In2Zn2YLa (P-3m1, #164), (11-20)-oriented surface, 4.6 Å thin film
functional: r2SCAN+rVV10+SOC
density of states N(E) averaged over approximately E_F ± 0.2 eV: 0.841 states/eV per atom

Ni5Ir4 (I4/mmm, #139), (100)-oriented surface, 7.8 Å thin film
functional: HSE
density of states N(E) averaged over approximately E_F ± 0.2 eV: 0.469 states/eV per atom
spin polarization near the Fermi level: 6.13 %
largest on-site spin moment: 1.196 Bohr magnetons

Zn4Rh5Si (P4/mmm, #123), (101)-oriented surface, 5.8 Å thin film
functional: r2SCAN+D3(BJ)
density of states N(E) averaged over approximately E_F ± 0.2 eV: 0.740 states/eV per atom

ZnCoFe (I4mm, #107), (110)-oriented surface, 10.1 Å thin film
functional: HISS
density of states N(E) averaged over approximately E_F ± 0.2 eV: 0.221 states/eV per atom
spin polarization near the Fermi level: 17.83 %